Calculated properties

Compound & System & Theory & Remark & Thermodynamic charge transition level ε(+4/+3) referenced to the Al₀.₂₅Ga₀.₇₅N valence band maximum [eV] \\
\hline
substitutional N on the O site near the interface of Al₂O₃ on Al₀.₂₅Ga₀.₇₅N(0001) & z = 1.0 Å into the a-Al₂O₃ from interface 1, Al₀.₂₅Ga₀.₇₅N Ga face (0001) against amorphous Al₂O₃, coordinated by 2 Al and 1 Ga & TASK & one site in one model; one charge is only metastable; the glass itself may hold the carrier; a nearby site is lower; a lower state of another sort isn't counted; includes a wider rearrangement of the stack; not converged with the cell's size; the same calculation in HSE06 missed its lab check & -0.59 \\